Computed values

Compound & Case & Method & Remark & Result \\
\hline
elementary step *BF → *B + *F on Ru(0001) & - & harmonic transition-state theory on rev-vdW-DF2 & this method missed its lab check on barriers & decadic logarithm of the forward rate coefficient in s⁻¹ at 200 °C -8.3; decadic logarithm of the forward rate coefficient in s⁻¹ at 300 °C -4.7; decadic logarithm of the forward rate coefficient in s⁻¹ at 400 °C -2.1; log10 k$_b$ (s⁻¹ per site, unit coverages) at 300 °C 7.0 \\
reaction Ir(CH2CHCHCH2)(Cp)* → Ir(cyclo[CCHCHCHCH])(CH2CHCHCH2)* + H* on Ir(211) & - & harmonic transition-state theory on RPBE//rev-vdW-DF2 & the barrier may be far too high, as the path may not begin at the reactant's lowest pose; DFT didn't follow the whole path & decadic logarithm of the forward rate coefficient in s⁻¹ at 200 °C 6.5; decadic logarithm of the forward rate coefficient in s⁻¹ at 300 °C 7.7; decadic logarithm of the forward rate coefficient in s⁻¹ at 400 °C 8.5; log10 k$_b$ (s⁻¹ per site, unit coverages) at 300 °C -11.1; log10 of the reactive sticking probability at 300 °C 0.0 \\
the reaction Mo(acac)* + H* → Mo* + Hacac* on Mo(110) & Hacac: acetylacetone (enol), acac: acetylacetonate & harmonic transition-state theory on optB88-vdW//rev-vdW-DF2 & the same calculation in rev-vdW-DF2 missed its lab check on barriers; the barrier may be far too high, as the path may not begin at the reactant's lowest pose; only an estimate, as no saddle converged & log10 of the forward rate coefficient in s⁻¹ per surface site at 200 °C, for unit coverages of the reactants -3.9; log10 of the forward rate coefficient in s⁻¹ per surface site at 300 °C, for unit coverages of the reactants -1.1; log10 of the forward rate coefficient in s⁻¹ per surface site at 400 °C, for unit coverages of the reactants 0.9; log10 k$_b$ (s⁻¹ per site, unit coverages) at 300 °C 10.1 \\
reaction RhCp(CO)2* → Rh(CO)2* + (Cp)* on Rh(111) precovered with 5.7 NH per nm² & cell cross-section 1.57 nm^2 & harmonic transition-state theory on r²SCAN+rVV10//rev-vdW-DF2 & the same calculation in rev-vdW-DF2 missed its lab check on clean surfaces' barriers; the barrier may be too high, as the path starts above the reactants' lowest state; DFT didn't follow the whole path; the slab's lower magnetic state isn't used; may be too fast, as any rise to the separated fragments isn't counted & decadic logarithm of the forward rate coefficient in s⁻¹ at 200 °C 2.7; decadic logarithm of the forward rate coefficient in s⁻¹ at 300 °C 4.4; decadic logarithm of the forward rate coefficient in s⁻¹ at 400 °C 5.7; log10 of the reactive sticking probability at 300 °C, assuming no blocking by the layer 0.0 \\